First-principles data

[DFT (r2SCAN)] amorphous In-Ga-Zn oxide (In:Ga:Zn = 2:3:1), Ga atom (bonded to 4 O; 3.90 Å from the defect) (the lower in coupling of 2 such) at an O vacancy (charge 0; the missing O was bonded to 1 In and 2 Ga; nearest metals Ga at 1.7 Å, Ga at 1.8 Å, In at 2.6 Å, In at 3.2 Å and Zn at 3.5 Å) (remark: such values missed their lab check; a learned potential made the glass): ⁷¹Ga C_Q = -8.9 MHz, η_Q = 0.55
[DFT (r2SCAN)] amorphous In-Ga oxide (In:Ga = 1:5), Ga atom (bonded to 4 O at 1.80 to 1.92 Å), defect-free, quenched sample 8 (remark: such values missed their lab check; a learned potential made the glass): ⁷¹Ga C_Q = 19.2 MHz, η_Q = 0.70
[HSE06 on r2SCAN geometries] amorphous Ga-Zn oxide (Ga:Zn = 5:1), Ga atom (bonded to 4 O at 1.80 to 1.92 Å), defect-free, quenched sample 6 (remark: such values missed their lab check; a learned potential made the glass): ⁷¹Ga C_Q = -29.5 MHz
[HSE06 on r2SCAN geometries] amorphous Ga-Zn-O with Ga:Zn = 2:1, Ga atom (bonded to 4 O at 1.82 to 1.88 Å) (the 4th highest in coupling of 4 such), no defects, quench #3 (remark: such values missed their lab check; a learned potential made the glass): ⁷¹Ga C_Q = -15.0 MHz